## cubic Ca$_{2}$ZnGa (Fm$\bar{3}$m, #225)
PBEsol+D3 results
lowest ω$_{opt}$(Γ) (< 0 if imaginary): 91.33 1/cm

## Na2SiGeH6 (Pm)
r²SCAN results
average volume per atom: 13.5 Å³/atom

## In2AlGaSe4 (P1)
PBEsol results
hole eff. mass (directional harmonic avg.): 0.301 m₀
arithmetic mean of the Voigt and Reuss shear moduli: 10.88 GPa
aggregate Young's modulus Y (VRH): 28.10 GPa
maximum phonon frequency at Γ (simulation cell): 371.5 1/cm
enthalpy of mixing ΔH$_{mix}$ from the P$\bar{1}$ end members InAlSe$_{2}$ and InGaSe$_{2}$: 1.068 meV/atom
Hill-averaged Poisson ratio: 0.291

## hexagonal Ti$_{4}$AlO$_{2}$S (P$\bar{6}$m2, #187)
HSE06 results
average volume per atom: 12.2 Å³/atom

## monoclinic C$_{2}$I$_{4}$S$_{2}$ (P2$_{1}$/c, #14)
GW (G₀W₀@PBEsol) results
calculated lowest direct band-gap energy E$_{dir}$: 2.466 eV

## trigonal RaMgPH (P3m1, #156), under biaxial strain of -0.5% in the (0001) plane
HSE06 results
calculated lowest direct band-gap energy E$_{dir}$: 3.043 eV
strain energy per atom: 0.476 meV/atom
direction-averaged in-plane stress σ$_{ip}$ (positive for tension): -0.600 GPa

## tetragonal ordered Mg$_{0.2}$Hg$_{0.8}$S$_{0.2}$Te$_{0.8}$ (I$\bar{4}$m2, #119)
HSE06 results
average volume per atom: 33.0 Å³/atom

## monoclinic TaAu$_{5}$ (C2/m, #12), under an applied pressure of 12 GPa
PBEsol results
average volume per atom: 16.2 Å³/atom